Calculated properties

monoclinic aluminum boride (Al$_{2}$B$_{5}$) [C2/m] | r2SCAN | formation energy: 0.0 eV per atom
orthorhombic tantalum manganese boride (Ta$_{2}$MnB$_{4}$) [Immm] | r2SCAN | formation energy: -0.6 eV per atom